Computed values

| crystal | space group | case | method | remark | result |
|---|---|---|---|---|---|
| 3C-SiC | F4̄3m | substitutional B impurity at the Si site, total spin moment of 1 μB in the 0 charge state and 0 μB in the -1 charge state | r2SCAN + one-dimensional multiphonon theory with HSE06 coupling | from an extrapolated curve; near or past the s-wave limit, so it only shows fast capture; such values missed their lab check badly, and real capture can be far faster | σp (direct multiphonon, 300 K, q = -1) 3e-14 cm² |
| amorphous GeSe network | - | reaction Ge-Se + H2O → Ge-OH + H-Se of one molecule with one Ge-Se bond, for a representative 2.37 Å Ge–Se bond, attacked Ge coordinated by 2 Se and 2 Ge, leaving Se by 2 Ge, Ge–Se–Ge angle 107° | rev-vdW-DF2 on r2SCAN+rVV10 geometries | not checked against measurements; a learned potential made the glass; other bonds change too | ΔE(free molecule + empty glass → pre-reaction complex) 0.53 eV |